First-principles data

When Mg2HgCdSe4 (I-42m) is calculated with mBJ, the computed excess of the least direct gap over the band gap in mBJ is 0.00 eV.

We ran mBJ on ScBiO₄ (P2/c) and found that its computed excess of the least direct gap over the band gap in mBJ is 0.03 eV.

When wurtsalt ZrZnN₂ (P3m1) is calculated with mBJ, the computed excess of the least direct gap over the band gap in mBJ is 0.59 eV.

We ran mBJ on In₂Te₂S (Imm2) and found that its computed excess of the least direct gap over the band gap in mBJ is 0.00 eV.